First-principles data

formula	symmetry	system	functional	remark	substitution energy [eV]
Ta2S3	P6322	Sb substituting for Ta (site 1 of 3), 1 in 24	r2SCAN+SOC	doubtful: it includes the strain energy of another functional's geometry	4.37